r2SCAN+SOC predicts that AuSn4Sb3 in Pmn21 (remark: doubtful: it includes the strain energy of another functional's geometry) has an energy of formation of 0.02 eV/atom. r²SCAN predicts that Sr2CdBi2 in Cmc2_1 has an energy of formation of -0.89 eV/atom. SOGGA predicts that Zr2Ti3C5 in Immm (remark: doubtful: it includes the strain energy of another functional's geometry) has an energy of formation of -0.83 eV/atom. BLYP gives Ti5ReMo2 in Pmm2 (remark: doubtful: it includes the strain energy of another functional's geometry) an energy of formation of -0.12 eV/atom. GGA-PBEsol gives Mg3La4Y in P4/mmm an energy of formation of -0.05 eV/atom. BEEF-vdW gives Cs4Mg2SnSi in Amm2 an energy of formation of -0.05 eV/atom. LDA gives Sc2ZrNiCu2Ga3 in Amm2 (remark: doubtful: it includes the strain energy of another functional's geometry) an energy of formation of -0.58 eV/atom. PET-MAD-S 1.6+D3(BJ) (machine-learned potential) predicts that Hf2Sn3S9Se in Cm has an energy of formation of -1.08 eV/atom.